Computed values

[DFT-LDA] (11-20) CdHg4Se2Te3 surface in R3m, 9.0 Å thick: valence band maximum below the vacuum level = 5.25 eV
[LAK] LuOBr, ultrathin sheet: valence band maximum below the vacuum level = 7.55 eV
[DFT-LDA] KZnP in P63/mmc, (11-20) surface, 4.0 Å film: valence band maximum below the vacuum level = 3.45 eV
[rMS-RPBEl] Cd5Se3Te2 in I-4m2, (100) surface, 8.8 Å film: valence band maximum below the vacuum level = 5.34 eV
[BLYP] Cd2SeTe in Pmn21, (010) surface, 8.9 Å film: valence band maximum below the vacuum level = 5.17 eV
[PBEsol+D3] In4S2Se3Te, ultrathin sheet (remark: doubtful): valence band maximum below the vacuum level = 5.65 eV
[WC] CaSn2Te3 in P-3m1, (10-10) surface, 3.9 Å film: valence band maximum below the vacuum level = 4.65 eV
[r2SCAN+rVV10] GeSSe in Pmm2, ultrathin sheet, thickness of 2 layers (remark: doubtful): valence band maximum below the vacuum level = 4.44 eV
[DFT-LDA] (10-11) CaTiO3 surface in R-3, 17.4 Å thick: valence band maximum below the vacuum level = 5.20 eV
[optPBE-vdW] (010) CsMgTlTe2 surface in C2/m, 9.4 Å thick: valence band maximum below the vacuum level = 4.45 eV
[r2SCAN meta-GGA] (100) GaAl4PSb4 surface in Imm2, 4.3 Å thick: valence band maximum below the vacuum level = 5.51 eV
[optB86b-vdW] Mg2BN2Br, (010)-oriented film, with a thickness of about 10 Å: valence band maximum below the vacuum level = 5.35 eV
[r2SCAN meta-GGA] (10-10) Ca6Sn2O surface in P-3m1, 11.9 Å thick: valence band maximum below the vacuum level = 3.61 eV
[HSE06 hybrid DFT] (010) MgZn3SSe3 surface in Cm, 8.0 Å thick: valence band maximum below the vacuum level = 6.64 eV
[r2SCAN+rVV10] InGa4As2Sb3 in I-4m2, (100) surface, 8.5 Å film: valence band maximum below the vacuum level = 4.68 eV
[r2SCAN+D3(BJ)-ATM] SnTaO3 in C2, (100) surface, 7.7 Å film: valence band maximum below the vacuum level = 5.76 eV
[DFT-LDA] NaP in P212121, (001) surface, 15.1 Å film: valence band maximum below the vacuum level = 2.78 eV
[HISS] (11-20) FrRuF6 surface in R-3m, 12.2 Å thick: valence band maximum below the vacuum level = 10.56 eV
[vdW-DF2] (11-20) MgCdZn3Te5 surface in R3m, 6.6 Å thick: valence band maximum below the vacuum level = 5.57 eV
[DFT-LDA] (100) CaTiF6 surface in C2/m, 12.3 Å thick: valence band maximum below the vacuum level = 9.49 eV
[r2SCAN meta-GGA] Mo2STe3, substitutional Se impurity at the Te site (site 2 of 3) in a sheet, substitution level 1/18 (remark: doubtful): valence band maximum below the vacuum level = 5.40 eV
[DFT-LDA] (11-20) K2CuCoH6 surface in P-3m1, 5.6 Å thick: valence band maximum below the vacuum level = 3.33 eV
[r2SCAN meta-GGA] (100) Pb7S2Se2Te3 surface in P-1, 8.9 Å thick: valence band maximum below the vacuum level = 4.76 eV
[r2SCAN meta-GGA] (11-20) Al5PSb4 surface in R3m, 6.4 Å thick: valence band maximum below the vacuum level = 5.27 eV